First-principles data

Calculations on LaIr3Ge2 [P6/mmm] with r²SCAN yield a size of the Ir NMR quadrupolar coupling CQ of 178 MHz and an Ir NQR frequency ν_NQR (highest line) of 100 MHz.

Calculations on Mg2IrAu [I4/mmm] with r²SCAN yield a size of the Ir NMR quadrupolar coupling CQ of 348 MHz, an Ir NQR frequency ν_NQR (highest line) of 174 MHz, a main component Vzz of the EFG tensor at Au of 23.0 ×10²¹ V/m², an EFG asymmetry (Au) of 0.00, a size of the Au NMR quadrupolar coupling CQ of 304 MHz and an Au NQR frequency ν_NQR (highest line) of 152 MHz.